DFT results

Co(CO)2(NO) + HCl → CoHCl(CO)2(NO) (gas phase, oxidative addition); PW6B95-D3(BJ)//ωB97X-D3(BJ) (remark: the same calculation in ωB97M-V missed its lab check on transition metals' reaction enthalpies; spin-contaminated; the path may end in a higher isomer of the product); enthalpy change of the reaction at 298 K: -11.4 kJ mol⁻¹
Br-covered Si(111), reaction H(g) + Br* → HBr(g) (abstraction by a radical) at a surface Si atom, 1.15 nm² cell; r2SCAN+rVV10 (remark: this method missed its lab check on barriers; a structure isn't fully relaxed; its electronic state is in doubt); E_a from the adsorbed state: 0.03 eV; saddle-point energy relative to the separated reactants: -0.41 eV; reverse activation barrier measured from the adsorbed final state: 0.31 eV